| Crystal | Functional | Remark | n-type barrier height [eV] | p-type barrier height [eV] |
|---|---|---|---|---|
| Fm-3m Au(111) on Pnma LaFeO<sub>3</sub>(110) | r²SCAN+rVV10 with HSE06 band edges | this method failed a lab check: a barrier's change between two metals on one substrate | 1.77 | 1.89 |
| P-6m2 WN(0001) on Pm-3m CsPbF<sub>3</sub>(100) | r²SCAN+rVV10 with HSE06 band edges | this method failed a lab check: a barrier's change between two metals on one substrate | 1.43 | 1.33 |
| P6/mmm TaB<sub>2</sub>(0001) on Pc Ag<sub>2</sub>ZnSiS<sub>4</sub>(010), coincidence cell 2 | r²SCAN+rVV10 with HSE06 band edges | this method failed a lab check: a barrier's change between two metals on one substrate | 1.21 | 1.77 |
| Fm-3m TiN(100) on P-42<sub>1</sub>m BaTe<sub>3</sub>(100) | r²SCAN+rVV10 with HSE06 band edges | this method failed a lab check: a barrier's change between two metals on one substrate | 0.853 | 0.530 |